formula & space group & functional & shear modulus [GPa] & Young's modulus [GPa] \\
\hline
LiBSe2 & I-42d & r2SCAN & 32 & 81 \\